Calculated properties

formula  symmetry  case  method  remark  result
the gas-phase dissociative electron attachment e⁻ + TiHCl → TiCl⁻ + H  -  -  B2GP-PLYP-D3(BJ)//ωB97X-D3(BJ)  not checked against measurements  Eth (thermochemical, 0 K) 1.61 eV
amorphous Si3N4 with 4.3 NH2 and 4.3 NH per nm²  -  reaction N-H* + Hf(NMe2)4 → N-Hf(NMe2)3* + HNMe2 (Hf(NMe2)4 = tetrakis(dimethylamido)hafnium) at a full inhibitor layer of benzotriazole (bound by benzotriazole + NH2* → C6H4N3* + NH3; 3.4 per nm²), 1.16 nm² cell, gas at 10 Pa  transition-state theory on rev-vdW-DF2//r²SCAN+rVV10  not checked against measurements; from a constrained structure, not a true saddle; its edge-sharing tetrahedra may be unusually reactive; one patch of a glass that a learned potential made; the final products' energy is unknown; the slab has a lower form; with estimated vibrations  log10 of the net turnover frequency in s⁻¹ at 150 °C, neglecting competing reactions -51.1; log10 of the net turnover frequency in s⁻¹ at 250 °C, neglecting competing reactions -42.6; log10 of the net turnover frequency in s⁻¹ at 350 °C, neglecting competing reactions -36.8
clean Pt(111) surface  -  one impact of a neutral 4 eV Xe atom, incident at 45° from the normal, on a line that passes 1.53 Å from Pt at the top and 1.54 Å from Pt at the top, slab at 0 K, depths below the host's highest atom, negative above it  r²SCAN molecular dynamics  one trajectory, not a mean  projectile's kinetic energy 1.3 fs into the simulation 4.06 eV; projectile's kinetic energy 27.2 fs into the simulation 4.09 eV; projectile's kinetic energy 53.7 fs into the simulation 4.11 eV; projectile's kinetic energy 80.2 fs into the simulation 4.03 eV; projectile's kinetic energy 107.2 fs into the simulation 3.70 eV; projectile's kinetic energy 136.3 fs into the simulation 2.66 eV
gaseous Nb(NMe2)3  -  name: tris(dimethylamido)niobium  ωB97X-D3(BJ)  -  Hirshfeld charge of the niobium atom 0.55 e; lowest net charge (Hirshfeld) on an individual dimethylamide ligand -0.22 e; max. Hirshfeld charge per NMe₂ ligand -0.17 e; Nb Hirshfeld spin population 1.79; lowest Hirshfeld group spin population among the N(CH3)2 ligands 0.07; highest net Hirshfeld spin carried by any one N(CH3)2 ligand 0.10
SnF4(001)  -  reaction Sn(CH3)2* + 2 F* → Sn vacancy + SnF2(CH3)2(g) at a top Sn atom (originally bonded to 6 F), 1.65 nm² cell  ωB97M-V//r²SCAN+rVV10  not checked against measurements; a state may be metastable  energy change on desorption of the etch product 3.22 eV
hydroxylated bixbyite In2O3(111) [3.4 bridging OH nm⁻², 3.4 OH nm⁻² → F]  -  1.78 nm² cell  r²SCAN+rVV10  -  E_HOMO of the slab (vs. vacuum level) -7.27 eV; lowest empty electronic level of the slab, measured from vacuum -5.50 eV
t-HfO2 (101) slab in vacuum (P42/nmc, 6 cation layers)  -  indexed on a 3.6 × 3.6 × 5.2 Å cell, bare, doped with 1 Al for Hf and 1 interstitial H per 45 Å² cell, dopants in the middle layers  r²SCAN+rVV10  not checked against measurements; the doped film is only metastable; the k-mesh can miss a band edge  ionisation energy on the higher-vacuum-level side 7.16 eV; surface ionization potential on the side where the vacuum level lies lower 7.12 eV; higher-vacuum-level-side electron affinity 2.62 eV; electron affinity (EA) on the lower-vacuum-level side 2.58 eV; theoretical band gap (counting any surface states) 4.54 eV
zinc-blende Si0.5Ge0.5  F-43m, no. 216  H–O defect pair (H_i–O_i), an ordered alloy, charge -1, Cs symmetry, local vibrational mode: the 4th highest of 8, a bend or wag of H across its bond to Si  r2SCAN  -  kinetic energy distribution (KED) fraction for the H atom in the defect 0.97; fraction of the mode's kinetic energy on a Si atom 1.60 Å from the defect's H atom 0.03; angular deviation from ⟨110⟩ of the motion of the hydrogen atom in the defect 1 °
FeB-type HfSi  -  r2SCAN structure, axes b < c < a  LAK  -  vF (Fermi-surface average) 5.86 ×10⁵ m/s
amorphous InGaZnO4 (cooled at 270 K/ps)  -  O atom (bonded to 1 In, 1 Ga and 1 Zn; 3.12 Å from the defect) at interstitial H (charge -1; as a hydroxyl; nearest metals Zn at 2.4 Å, Zn at 2.5 Å, Ga at 2.5 Å, Zn at 2.9 Å and Zn at 3.1 Å)  LAK on r²SCAN geometries  such values missed their lab check; a learned potential made the glass; metals trap two of the electrons, and in HSE06 such forms are almost never as stable as charge +1; the sign means little, as η is near 1  nuclear quadrupole coupling constant C_Q of ¹⁷O -4.66 MHz
polar o-HfO2 with 18.8% of the cations replaced by Sn  -  stress-free, one quasi-random Hf26Sn6O64 cell, single domain, axis 1 the long one and 3 along the polarization as counted from fluorite  PBEsol  not checked against measurements  C44 86 GPa; C55 71 GPa; C66 120 GPa
bare Cu(111) surface  -  ordered monolayer of the alcohol C8H18O (R-OH → RO* + ½ H2, R = octyl), 3.64 molecules per nm², 1 per cell  BEEF-vdW on rev-vdW-DF2 geometries  not checked against measurements  average reaction energy per adsorbate (uncoated surface and gas as reference, negative = favourable) -0.51 eV; substrate workfunction (WF) before SAM deposition 4.99 eV
wurtzite-type GaN with scandium substituted on 37.5% of the cation sites  -  stress-free, one quasi-random Ga30Sc18N48 cell, lowest unconstrained path found for polarization reversal in 48 formula units  HSE06 on r²SCAN+rVV10 geometries  not checked against measurements  polarization switching barrier 71.9 meV per formula unit
SiMe3(NEt2) adsorbed on Ru(0001), with a full layer of H in fcc hollows  -  coverage 0.99 per nm², intact  r²SCAN+rVV10  at best metastable, as a reacted form is lower in r2SCAN+rVV10  closest-contact distance between adsorbate H and surface Ru atoms not bonded to each other 2.69 Å; largest-magnitude change in C-H bond length on adsorption (signed) 0.016 Å; largest-magnitude change in Si-N bond length on adsorption (signed) 0.015 Å
3C-SiC  -  substitutional Ta on the C site (Ta_C), in the growth that favours it most, with chemical potentials relative to the elements of -0.98 eV for Ta and -0.39 eV for C  r²SCAN with HSE06 band edges  not converged with the cell's size; an unsure finite-size correction; not checked against measurements  formation energy at the VBM for charge state +4 6.28 eV; formation energy at the VBM for charge state +3 5.77 eV
a single Ru adatom on chlorinated monoclinic HfO2(-111), with 2.3 terminal Cl and 6.9 bridging Cl per nm²  -  including any reaction with the surface  rev-vdW-DF2  the same calculation in r2SCAN+rVV10 missed its lab check; may include a change of the surface itself; it reacts with the surface, and a lower structure may well be missing  adatom binding energy Eb, free-atom reference (positive = bound) 4.13 eV
H interstitial close to the Si(001)/HfO2 interface  -  3.7 Å into the Si from interface 1, the upper (001) face of Si against HfO2, bonded to 2 Si at charge +1, bonded to 1 Si at charge -1  HSE06  one site in one model  total spin magnetisation in charge state +1 0.00 μB; d(H–Si), shortest bond of the H atom, q = +1 1.596 Å; IAO partial charge on H (charge state +1) -0.14 e
fluorine interstitial in the subsurface region of Rh(111)  -  1.8 F atoms/nm², most stable site 2.15 to 4.3 Å deep  rev-vdW-DF2  metastable, as a structure with a displaced host atom lies lower  Δr_max (host atoms) 0.71 Å; host deformation energy 2.67 eV
Sc5Sn3  P63/mcm  r2SCAN structure  r²SCAN + Boltzmann transport with a constant relaxation time  this method missed its lab check on Hall coefficients for a constant mean free path; a component's sign depends on the scattering that is assumed  ordinary RH at 295 K (H ∥ a, low-field limit, negative if electron-like) -7.83 ×10⁻¹⁰ m³/C; ordinary part of the weak-field Hall coefficient at 295 K for H//c (RH < 0 if electron-like) 3.53 ×10⁻¹⁰ m³/C; low-field ordinary Hall constant at 295 K, averaged over field directions (positive if hole-like) -4.04 ×10⁻¹⁰ m³/C
wurtzite GaN  P6_3mc, no. 186  Fe–H defect pair (Fe_Ga–H_i), charge +1, spin 5/2, about C3v symmetry, nucleus: H with 1 N at 1.01 Å and 1 Fe at 2.04 Å, part of the defect, 2.04 Å from the atom with the most spin  DD-PBE0 on HSE06 geometries  -  ¹H Fermi contact coupling -2.09 MHz; T(¹H) (A∥ = A_iso + 2T) 8.70 MHz; net spin within the atom's Voronoi cell 0.036 electrons
SiOCH, modeled as methylated amorphous SiO2 with 2.8 Si-CH3 and 1.4 OH per nm²  -  reaction [C4H12NSi]* + Ru(dmbd)(CO)3 → [C4H12NSi]Ru(dmbd)(CO)2* + CO (Ru(dmbd)(CO)3 = tricarbonyl(2,3-dimethylbutadiene)ruthenium) at a full inhibitor layer of bis(dimethylamino)dimethylsilane (bound by SiMe2(NMe2)2 + H* → SiC4H12N* + C2H7N; 0.7 per nm²), 1.45 nm² cell  rev-vdW-DF2//r²SCAN+rVV10  not checked against measurements; one patch of a glass that a learned potential made; the slab may have a lower form  reaction energy with the products still adsorbed, referenced to the separated reactants 0.72 eV; reaction energy from the separated reactants to the separated products 0.92 eV
an O vacancy in amorphous In-Ga-Zn oxide (In:Ga:Zn = 2:1:1)  -  171-atom sample no. 5  r²SCAN + transition-state theory  a learned potential made the glass; not checked against measurements  log10 of the defect diffusion coefficient in cm²/s for charge state +2 at 100 °C -21.5; log10 of the defect diffusion coefficient in cm²/s for charge state +2 at 200 °C -17.4; log10 of the defect diffusion coefficient in cm²/s for charge state +2 at 300 °C -14.7; log10 of the defect diffusion coefficient in cm²/s for charge state +2 at 400 °C -12.8
amorphous organosilicate dielectric (SiCOH) averaging 0.67 methyl groups per silicon atom (simulated as Si27C18O45H54)  -  reaction Si-CH3 + CH3OH → Si-OCH3 + CH4 of one molecule with one Si-CH3 bond, at one 1.83 Å bond picked as typical, with the attacked Si bonded to 3 O and 1 C, and the leaving C to 3 H and 1 Si at angles of 108°, 111° and 113° to the bond  r²SCAN on r²SCAN+rVV10 geometries  barely checked against measurements; the glass is a bond-switching model; probably about 0.2 eV too low, to judge by coupled cluster on molecules  ETS (vs. free gas + empty glass) 2.09 eV; Ea (from the molecule's lowest state next to the bond) 1.84 eV
S-site C in free-standing 1T-HfS2 single layer  -  -  HSE06  -  most stable charge state for EF at midgap 0.00 e; highest accessible stable charge state q 2 e; lower limit of the stable charge-state range -2 e
ZrO2(-111) (monoclinic, clean surface)  -  ordered monolayer of the phosphonic acid C6H7O3P (R-PO(OH)2 → RPO3H* + H*, R = phenyl, H* on a surface anion), 4.51 molecules per nm², 2 per cell  optB88-vdW on rev-vdW-DF2 geometries  this kind of calculation missed its lab check; such changes were mostly too negative  work function shift relative to the uncoated surface, from the vacuum potential step in the absence of band bending -1.27 eV
reaction Ti(C6H6)2* → Ti(cyclo[CCHCHCHCHCH])(C6H6)* + H* on Al-terminated Al3Ti(110)  -  -  harmonic transition-state theory on rev-vdW-DF2  this method missed its lab check on barriers; the barrier may be too low, as DFT didn't follow the whole path  log10(kf/s⁻¹) at 200 °C 6.1; log10(kf/s⁻¹) at 300 °C 7.2; log10(kf/s⁻¹) at 400 °C 7.9; lg(k_rev/s⁻¹) at 300 °C, site-normalised, unit coverages 3.0; log10 of the reactive sticking coefficient at 300 °C -3.4
2nd intermediate in Si-Ge cleavage with HF2⁻(aq) as the etching species and the SiH(OH)2-GeH3 cluster standing in for SiGe  -  3 further explicit waters, etchant at 1 mol/L, associative path; at this point: with the bond broken and a new group on the center  B3LYP-D4/C-PCM  -  Si–Ge distance to the leaving group 4.318 Å; length of the new Si-F bond 1.622 Å; angle of the new bond relative to the bond to the leaving group 136 °
gaseous WCl4(NCO)  -  name: tetrachloro(isocyanato)tungsten  ωB97M-V//ωB97X-D3(BJ)  not checked against measurements  AIE 8.56 eV
Zr  P6_3/mmc, no. 194  slip by 1/3[1-100] on (0001)  RPBE on r²SCAN geometries  not checked against measurements  γus (normal relaxation only) 290 mJ/m²; generalized stacking fault energy (GSFE) at the end of the slip path, relaxed only normal to the fault plane 230 mJ/m²
wurtzite-type Al0.75Sc0.25N with boron substituted on 4.17% of the cation sites  -  stress-free, one quasi-random Al34Sc12B2N48 cell  HSE06  not checked against measurements  a lattice parameter 3.201 Å; unit-cell edge c 4.956 Å
amorphous indium gallium zinc oxide with an atomic ratio of In:Ga:Zn = 2:2:1  -  Zn atom (bonded to 4 O; to 5 O without the defect; 3.96 Å from the defect) at interstitial H (charge -1; as a hydroxyl; nearest metals Ga at 2.3 Å, In at 2.6 Å, In at 2.7 Å, Ga at 2.7 Å and In at 2.9 Å)  HSE06 on r²SCAN geometries  such values missed their lab check; a learned potential made the glass; the structure isn't a minimum in HSE06; metals trap two of the electrons, and in HSE06 such forms are almost never as stable as charge +1  C_Q (e²qQ/h) of ⁶⁷Zn 23.6 MHz
CHCHCHCCH on Al-terminated θ-CuAl2(001)  -  -  RPBE//rev-vdW-DF2  the same calculation in rev-vdW-DF2 missed its lab check  formation energy w.r.t. CH4(g) + H2(g) 6.70 eV